{"formula": "Rb4HI2Cl", "sg": "P2/m", "xc": "HSE06 hybrid DFT", "computed minimum direct band gap [eV]": 4.73, "computed SOC-corrected band gap [eV]": 4.59, "computed spin-orbit-corrected direct band-gap energy [eV]": 4.71}
{"formula": "tetragonal Pd₂SBr₂", "sg": "I4₁/amd", "xc": "HSE06 hybrid DFT", "computed minimum direct band gap [eV]": 2.31, "computed SOC-corrected band gap [eV]": 1.96}
{"formula": "triclinic ScNpO₄(OH)₂", "sg": "P1̄", "xc": "HSE06 hybrid DFT", "computed minimum direct band gap [eV]": 2.99, "computed SOC-corrected band gap [eV]": 2.74, "computed spin-orbit-corrected direct band-gap energy [eV]": 2.74}
{"formula": "Li2UBr6", "sg": "P-31c", "xc": "HSE06 hybrid DFT", "computed minimum direct band gap [eV]": 3.04}
{"formula": "monoclinic RbIrHCl₆", "sg": "Pm", "xc": "HSE06 hybrid DFT", "computed minimum direct band gap [eV]": 1.45}
{"formula": "monoclinic Rb₂KTmF₆ (rubidium potassium thulium fluoride)", "sg": "C2/m", "xc": "r2SCAN meta-GGA", "remark": "4f levels left out", "computed minimum direct band gap [eV]": 7.37}
{"formula": "orthorhombic SrLa₂SnN₄ (strontium lanthanum tin nitride)", "sg": "Cmcm", "xc": "HSE06 hybrid DFT", "computed minimum direct band gap [eV]": 1.96, "computed SOC-corrected band gap [eV]": 1.49, "computed spin-orbit-corrected direct band-gap energy [eV]": 1.95}
{"formula": "monoclinic KTl₂PaS₄ (potassium thallium protactinium sulfide)", "sg": "P2/m", "xc": "HSE06 hybrid DFT", "computed minimum direct band gap [eV]": 2.04, "computed SOC-corrected band gap [eV]": 1.36, "computed spin-orbit-corrected direct band-gap energy [eV]": 1.74}